Simulation summary

PBE run on rhombohedral LaAuO2 [#166], (11-20)-oriented surface, film thickness 3.9 Å finished: ionization energy = 4.95 eV
PBEsol run on TiTa2N3 [I4/mmm] finished: density of states within about 0.2 eV of the Fermi level = 0.426 states/eV per atom
PBE run on SrAl2Si2 [P-3m1], (10-11) surface, 9.8 Å film finished: calculated band gap = 0.00 eV
PW91 run on monoclinic CaZrCo4Si4 [#12], (010)-oriented surface, film thickness 3.8 Å (remark: doubtful: it includes the strain energy of another functional's geometry) finished: surface energy = 2.10 J/m²
PBE+rVV10L run on FeNiTe2 [P-3m1] finished: density of states within about 0.2 eV of the Fermi level = 0.939 states/eV per atom, mean Fermi velocity = 3.039 10⁵ m/s
LDA run on ZnInGaTe4 [I-4] finished: calculated band gap = 0.91 eV
r2SCAN run on B1 yttrium monoarsenide finished: density of states within about 0.2 eV of the Fermi level = 0.078 states/eV per atom
PBEsol run on AlB2-type TaB2 [P6/mmm], neutral H interstitial, 24-atom cell finished: density of states within about 0.4 eV of the Fermi level = 0.306 states/eV per atom
PBE run on tetragonal niobium(III) nitride [#109], (110)-oriented surface, film thickness 5.1 Å finished: surface energy = 2.72 J/m²
rev-vdW-DF2 run on cubic Cs2LiIrC6N6 [#225], neutral Cs vacancy (V_Cs), pure-element reservoirs, 32-atom supercell (remark: doubtful: it includes the strain energy of another functional's geometry) finished: formation energy = 5.58 eV
PBEsol run on MoSe2, P substituting for Se in a sheet, 12.5% P finished: height between the outermost atoms = 3.377 Å, mean distance from the doped site to its 3 nearest neighbours = 2.383 Å, change in area per atom = 0.053 %
PBE run on tetragonal B2AlN3 [#119], (100)-oriented surface, film thickness 5.4 Å finished: calculated smallest direct gap = 2.881 eV